r²SCAN run on HfTa5C6 (C2/m), dilute Cr solute finished: solution energy of Cr on the Hf site = 0.18 eV, solution energy of Cr on the Hf site at saturation = 0.19 eV, ΔV per Cr-for-Hf substitution = -4.7 Å³